Calculated properties

HISS+SOC predicts that sperrylite (platinum diarsenide) has a computed band gap E<sub>g</sub> of 1.09 eV. As measured, it has a band gap of 0.5 eV (polycrystal, thermal gap, approximate, sintered sample, resistivity vs temperature). rSCAN predicts that ScCuSi [P6<sub>3</sub>/mmc] (+1.6% biaxial strain in the (0001) plane, other dimensions held) has a density of states within about 0.2 eV of the Fermi energy of 0.380 states/eV per atom, an energy difference ΔE with respect to the unstrained lattice of 7.861 meV per atom and a ⟨σ<sub>∥</sub>⟩ (tension positive) of 4.957 GPa. LAK predicts that RhIr<sub>4</sub>Al<sub>5</sub> [P4/mmm] has a density of states within about 0.2 eV of the Fermi energy of 0.203 states/eV per atom. HSE06 predicts that metallic silver (+1.5% biaxial strain in the (110) plane, other dimensions held) has a computed band gap E<sub>g</sub> of 0.00 eV. In the lab, unstrained Ag (Fm-3m) shows a band gap of 0 eV (a metal, no gap). LDA predicts that CaAgSeI [R-3m] has an electron effective mass of 0.26 m_0. LDA gives Cd4SnSe5 [I4/mmm] a formation energy of -0.46 eV per atom. optB88-vdW gives Rb<sub>2</sub>PdF<sub>2</sub>I<sub>2</sub> [Pmm2] a computed band gap E<sub>g</sub> of 0.36 eV. r2SCAN predicts that K<sub>4</sub>H<sub>4</sub>TeS<sub>3</sub> [P1] has a directional harmonic mean hole mass ⟨1/m<sub>h</sub>*⟩⁻¹ of 1.987 m_0, a G<sub>H</sub> of 6.40 GPa, a polycrystalline Young's modulus (Hill) of 16.96 GPa, a highest Γ-point phonon frequency of the simulation cell of 4267 cm⁻¹, an isotropic Poisson ratio (VRH) of 0.324 and a polycrystalline longitudinal elastic wave velocity v<sub>l</sub> of 3.296 km/s.